Computed values

compound	theory	remark	result
vertical W0.75Mo0.25Se2/WTe2 heterostructure of monolayers	r2SCAN+rVV10 with HSE06 band edges	-	CBM of W0.75Mo0.25Se2 relative to WTe2 -0.00818 eV
vertical MgCl2/CdPSe3 heterostructure of monolayers	r2SCAN+rVV10 with HSE06 band edges	-	CBM of MgCl2 relative to CdPSe3 2.07 eV
vertical PtS2/W0.75Mo0.25S2 heterostructure of monolayers	r2SCAN+rVV10 with HSE06 band edges	-	CBM of PtS2 relative to W0.75Mo0.25S2 -0.356 eV
vertical BiOCl/WSTe heterostructure of monolayers	r2SCAN+rVV10 with HSE06 band edges	unreliable, as it has next to no gap	CBM of BiOCl relative to WSTe -1.60 eV
vertical YOBr/WSe2 heterostructure of monolayers	r2SCAN+rVV10 with HSE06 band edges	-	CBM of YOBr relative to WSe2 1.35 eV
vertical CaFI/MoS2 heterostructure of monolayers	r2SCAN+rVV10 with HSE06 band edges	-	CBM of CaFI relative to MoS2 2.38 eV
Ca(OH)2 on PbI2	r2SCAN+rVV10 with HSE06 band edges	-	CBM of Ca(OH)2 relative to PbI2 3.28 eV
InOCl on MgAl2S4	r2SCAN+rVV10 with HSE06 band edges	-	CBM of InOCl relative to MgAl2S4 -1.58 eV